Computed values

Calculations on gaseous AlF2I (name: difluoroiodoaluminium) with binary-encounter-Bethe (BEB) theory on Hartree-Fock orbitals with an ωB97M-V threshold (remark: not checked against measurements) yield a total electron-impact ionization cross section at 100 eV of 8.34 Å², a total electron-impact ionization cross section at 200 eV of 6.71 Å², a total electron-impact ionization cross section at 500 eV of 4.03 Å² and a total electron-impact ionization cross section at 1000 eV of 2.47 Å².
With binary-encounter-Bethe (BEB) theory on Hartree-Fock orbitals with an ωB97M-V threshold, we obtain for gaseous CuCl(PF3) (name: chloro(trifluorophosphine)copper) (remark: not checked against measurements; Hartree-Fock's electronic state may differ from DFT's) a total electron-impact ionization cross section at 100 eV of 10.8 Å², a total electron-impact ionization cross section at 200 eV of 9.68 Å², a total electron-impact ionization cross section at 500 eV of 6.44 Å² and a total electron-impact ionization cross section at 1000 eV of 4.14 Å².
With binary-encounter-Bethe (BEB) theory on Hartree-Fock orbitals with an ωB97M-V threshold, we obtain for gaseous BH3(thf) (name: trihydrido(tetrahydrofuran)boron) (remark: not checked against measurements) a total electron-impact ionization cross section at 100 eV of 13.7 Å², a total electron-impact ionization cross section at 200 eV of 11.0 Å², a total electron-impact ionization cross section at 500 eV of 6.48 Å² and a total electron-impact ionization cross section at 1000 eV of 3.94 Å².
Calculations on gaseous WO2F (name: fluorodioxotungsten) with binary-encounter-Bethe (BEB) theory on Hartree-Fock orbitals with an ωB97M-V threshold (remark: not checked against measurements; Hartree-Fock's electronic state may differ from DFT's) yield a total electron-impact ionization cross section at 100 eV of 7.17 Å², a total electron-impact ionization cross section at 200 eV of 6.36 Å², a total electron-impact ionization cross section at 500 eV of 4.08 Å² and a total electron-impact ionization cross section at 1000 eV of 2.57 Å².
With binary-encounter-Bethe (BEB) theory on Hartree-Fock orbitals with an ωB97M-V threshold, we obtain for gaseous CrCl3 (name: chromium trichloride) (remark: not checked against measurements; its ionization threshold is unsure; Hartree-Fock's electronic state may differ from DFT's) a total electron-impact ionization cross section at 100 eV of 11.3 Å², a total electron-impact ionization cross section at 200 eV of 9.04 Å², a total electron-impact ionization cross section at 500 eV of 5.36 Å² and a total electron-impact ionization cross section at 1000 eV of 3.26 Å².
With binary-encounter-Bethe (BEB) theory on Hartree-Fock orbitals with an ωB97M-V threshold, we obtain for gaseous C2F3 (name: trifluorovinyl radical) (remark: not checked against measurements) a total electron-impact ionization cross section at 100 eV of 5.73 Å², a total electron-impact ionization cross section at 200 eV of 5.29 Å², a total electron-impact ionization cross section at 500 eV of 3.51 Å² and a total electron-impact ionization cross section at 1000 eV of 2.24 Å².
Calculations on gaseous HfClBr3 (name: tribromochlorohafnium) with binary-encounter-Bethe (BEB) theory on Hartree-Fock orbitals with an ωB97M-V threshold (remark: not checked against measurements; Hartree-Fock's electronic state may differ from DFT's) yield a total electron-impact ionization cross section at 100 eV of 16.6 Å², a total electron-impact ionization cross section at 200 eV of 12.6 Å², a total electron-impact ionization cross section at 500 eV of 7.19 Å² and a total electron-impact ionization cross section at 1000 eV of 4.31 Å².
With binary-encounter-Bethe (BEB) theory on Hartree-Fock orbitals with an ωB97M-V threshold, we obtain for gaseous TeOBr2 (name: dibromooxotellurium) (remark: not checked against measurements) a total electron-impact ionization cross section at 100 eV of 12.1 Å², a total electron-impact ionization cross section at 200 eV of 9.40 Å², a total electron-impact ionization cross section at 500 eV of 5.39 Å² and a total electron-impact ionization cross section at 1000 eV of 3.24 Å².